Sr2SiTe2Se2 (space group P21/m); r2SCAN and r2SCAN+rVV10; static k value: 19.1
Y3BiO7 (space group Cmcm), at 300 K; r2SCAN meta-GGA; Λ_median of heat-carrying phonons: 27 nm; thermal-conductivity-weighted median phonon group velocity: 3.2 km/s; median phonon scattering time for heat-carrying modes: 7.0 ps